Simulation summary

freestanding (-111)-oriented monoclinic ZrO2 (P21/c) thin film with a thickness of 6 cation layers, bare, 1 Ce_Zr per 44 Å² cell, dopants in the middle layers by r2SCAN+rVV10 (remark: not checked against measurements) => average effective coordination number (ECN) of cerium atoms 6.7, average bond length around cerium 2.248 Å, average atoms-in-molecules (AIM) charge on cerium 2.39 e, average change in bond vectors far from the dopants 0.01 Å